Crystal & Space group & Case & Theory & Theoretical band gap [eV] & lab value \\
\hline
PtIn5 & I4/mcm & (100) surface, 7.0 Å film & HSE06 hybrid DFT & 0.00 & - \\
MgTaIrZn & F$\bar{4}$3m, no. 216 & - & HSE06 hybrid DFT & 0.33 & - \\
Sn$_3$O$_4$ (100) surface & Pbam, no. 55 & 14.6 Å film & r2SCAN meta-GGA & 1.14 & bulk Sn3O4 (phase not stated): optical gap 2.73 eV (microwave-hydrothermal flower-like microspheres) \\
Pd$_3$Au$_3$Ag$_3$In$_4$Sn$_2$ & R3, no. 146 & - & r²SCAN-L & 0.00 & - \\